Computed values

rev-vdW-DF2 gives the AgMgBa (001) surface (space group Pnma, no. 62) (4.5 Å thick film) (remark: doubtful: it includes the strain energy of another functional's geometry) a surface energy γ of 0.55 J m-2.

r²SCAN+rVV10 gives Hf3N4 (trihafnium tetranitride) (space group C2/m, no. 12) a heat of formation of -1.93 eV per atom.

TASK gives the IrPTe (001) surface (space group Pbca, no. 61) (18.3 Å thick film) a theoretical Eg^dir of 1.117 eV.

DFT (PBEsol) gives Mn(Mg) (13-fold site) in Ag4YMg6 (space group P-6m2, no. 187) (sublattice concentration 1/18) a ΔE_sub of 1.50 eV.

r²SCAN+SOC gives Y6Ge2SnSe3 (space group P-1, no. 2) a DOS within ~0.4 eV of EF of 0.221 states/eV per atom.

r²SCAN+SOC predicts that the Au3Pd2La2 (001) surface (space group C2/m, no. 12) (6.7 Å thick film) has a surface energy γ of 1.22 J m-2.

HSE06 hybrid DFT predicts that the Al3Fe4Si (110) surface (space group P4/mmm, no. 123) (4.0 Å thick film) (remark: doubtful) has an E_vac − EF of 4.53 eV.

EAM (force field) gives the Cu2AgPd3 (10-10) surface (space group P-3m1, no. 164) (9.4 Å thick film) a surface energy γ of 1.54 J m-2.

HSEsol predicts that Te(Cd) in sphalerite-type cadmium(II) selenide (Te doping level: 6.25%) has a theoretical widest DOS gap near the Fermi level EF of 1.033 eV and a theoretical highest occupied to lowest unoccupied eigenvalue gap of 1.033 eV. Measurements on undoped CdSe (sphalerite, F-43m) find a band gap of 1.7 eV (300 K, direct).

r²SCAN+D3(BJ)-ATM predicts that CsCl-type ruthenium monosilicide has a DOS within ~0.4 eV of EF of 0.136 states/eV per atom.

optB88-vdW predicts that Bi(Sn) in SnNb4C2P (space group P-6m2, no. 187) (sublattice concentration 1/4) has a DOS within ~0.4 eV of EF of 0.442 states/eV per atom.

DFT (PBEsol) predicts that the RhCs4O4 (010) surface (space group C2/m, no. 12) (13.2 Å thick film) has a largest on-site spin moment of 1.332 μ_B.

SevenNet-l3i5 (machine-learned potential) predicts that neutral Sr(Ga) in Ga4CaSrO8 (space group Imm2, no. 44) (pure-element reservoirs, 28-atom supercell) has a formation enthalpy of 0.96 eV.

HISS gives the (001) surface of YCu4 (space group I4/mmm) (6.7 Å film) an E_vac − EF of 3.42 eV.

MACE-MPA-0 (machine-learned potential) predicts that neutral V(Pt) (site 2 of 3) in Pt5Mg2Sb (space group Pbam, no. 55) (pure-element reservoirs, 32-atom supercell) has a formation enthalpy of 0.90 eV.

optB88-vdW gives a (100) surface slab of Al2NbTa2 (around 14 Å in thickness, indices relative to the ordered structure's axes) an E_vac − EF of 4.14 eV.

DFT (PBEsol) predicts that BiIrBa2N (space group P4/mmm, no. 123) has a DOS within ~0.4 eV of EF of 0.420 states/eV per atom.

r2SCAN meta-GGA gives neutral H(i) in Bi2CaO6 (space group P42/mnm, no. 136) (pure-element reservoirs, 36-atom supercell) a formation enthalpy of -1.55 eV.

DFT (PBEsol) gives the (100) surface of Pu (space group Fddd) (9.6 Å film) a DOS within ~0.2 eV of EF of 3.186 states/eV per atom.

r2SCAN meta-GGA gives neutral V(Ge) (9-fold site) in Rh6LaGe4 (space group P-6m2, no. 187) (33-atom supercell) a DOS within ~0.4 eV of EF of 0.525 states/eV per atom.

HSE06 hybrid DFT gives the (010) surface of SrYAgSTe2 (space group Cmcm) (21.4 Å film) a surface energy γ of 0.52 J m-2.

PBEsol+DMFT gives ordered Nb3Se0.5S0.5 (space group Pm-3, no. 200) a largest local d moment surviving at long times in the paramagnet of 0.033 μ_B, a largest instantaneous d-electron local moment of 1.719 μ_B and a quasiparticle mass renormalisation of 1.089.

PET-OMat-S (machine-learned potential) gives neutral Sc(Y) (site 1 of 3) in InSc4Y3N8 (space group Cm, no. 8) (pure-element reservoirs, 32-atom supercell) a formation enthalpy of -0.37 eV.

HISS gives a sheet of ScSeCl (space group Pmmn) (1 layer) a CBM depth below vacuum of 4.10 eV.